| Compound | Method | Remark | Enthalpy change from reactants to products at 298 K [kJ/mol] |
|---|---|---|---|
| gas-phase oxidative-addition pathway from Mo(CH$_2$CHCHCH$_2$)$_2$ + CH$_3$CH$_2$I to Mo(CH$_2$CHCHCH$_2$)$_2$(C$_2$H$_5$)I | PW6B95-D3(BJ)//ωB97X-D3(BJ) | the same calculation in ωB97M-V missed its lab check on transition metals' reaction enthalpies; the path may end in a higher isomer of the product | -178.0 |